DFT results

YCu3Ga2 (10-10) in P6_3/mmc, hexagonal, 7.1 Å film by PET-OMAD-S (machine-learned potential) → specific surface energy 1.59 J m⁻²